## Ca(IO3)2·H2O (P21/c)
r²SCAN results
formation energy from the elements: -1.10 eV atom⁻¹
experimental value: formation enthalpy -309.1 kcal/mol for Ca(IO3)2(H2O)1 (298 K)

## CmIBr2 (C2/m)
r²SCAN+rVV10 results
hull distance: 41 meV per atom
cohesive energy per atom: 3.98 eV atom⁻¹
crystal density: 5.65 g cm⁻³
M_tot: 0.00 μB per formula unit
formation energy with SOC: -1.817 eV atom⁻¹

## Pd5ZnAl6 (P2/m)
r²SCAN results
ħω_p: 6.62 eV
Fermi-surface rms average of vF: 9.95 ×10⁵ m/s
interconnect figure of merit ρλ: 11.5 ×10⁻¹⁶ Ω m²
lowest Drude plasma frequency: 6.20 eV
ωp,max: 7.05 eV
resistivity–mean free path product along the best axis: 10.2 ×10⁻¹⁶ Ω m²

## VZn₆ (Fm3̄m, No. 225)
r²SCAN results
DOS at the Fermi level: 0.45 per eV per atom